Calculated properties

orthorhombic TiMo2B4 (No. 71) | HSE06 | calculated energy gap: 0.00 eV
tetragonal Rh5Cd (No. 123), under uniaxial strain of +1.2% in the [110] direction | HSEsol | average volume per atom: 14.1 A^3/atom
monoclinic Cu2CdGeS2Se2 (No. 5) | PET-OMAD-S (machine-learned potential) | average volume per atom: 20.9 A^3/atom
Zr3Pt4P4 (I-42m) | HISS | average volume per atom: 19.1 A^3/atom